DFT results

r2SCAN run on A15 Nb3Bi (110) surface, top layer a half layer of Bi, then Nb finished: surface energy = 1.8 J/m²
r2SCAN+U+rVV10 run on hexagonal Rb3W2Cl9 (0001) surface (space group No. 194), top layer Rb, then 3 Cl finished: surface energy = 0.2 J/m²